Formula; Space group; System; Functional; Remark; Result
beta-Ga2O3; #12; Mo replacing Ga, charge +2, spin 1/2, on the Ga site with 6 O at a mean 2.00 Å, about Cs symmetry, nucleus: Mo with 6 O at 1.90 to 2.09 Å, part of the defect and with the most spin; PBEsol on HSE06 geometries; "transition-metal guests' couplings missed their lab check; the orbital term is left out, and may be large"; "isotropic ⁹⁵Mo hyperfine coupling a 49.6 MHz; axial ⁹⁵Mo hyperfine coupling b (A∥ = a + 2b) 33.2 MHz"
Li-substituted CdTe (F-43m, 3.12% Li occupancy on the Cd site, 4.5×10²⁰ cm⁻³); -; periodic array of neutral dopants, at the undoped r2SCAN+rVV10 lattice, no spin-orbit coupling; TASK on r2SCAN geometries; not checked against measurements; "Fermi level below the valence band edge (undoped host with as many holes in rigid bands) 0.127 eV; density of states at the Fermi level (undoped host with as many holes in rigid bands) 5.4e+21 per eV per cm³"